First-principles data

indium gallium zinc oxide (space group #160), As dopant on an O site, neutral defect on the Ga1Zn3-coordinated oxygen site of the ordered structure, 1 unpaired spin | r²SCAN | minimum arsenic–zinc separation r<sub>min</sub> 2.32 Å | As–Zn stretching force constant for the nearest Zn atom 7.1 eV/Å² | As–Zn distance to the 2nd nearest Zn atom 2.33 Å | radial As–Zn force constant k<sub>r</sub> (2nd closest neighbouring Zn atom) 6.0 eV/Å² | minimum arsenic–gallium separation r<sub>min</sub> 2.34 Å | As–Ga stretching force constant for the nearest Ga atom 9.4 eV/Å²